GGA-PBEsol predicts that Hf4C2TeSe (R3m) (1 + 1 superlattice) has a density of states within about 0.4 eV of the Fermi level of 0.168 states/eV per atom.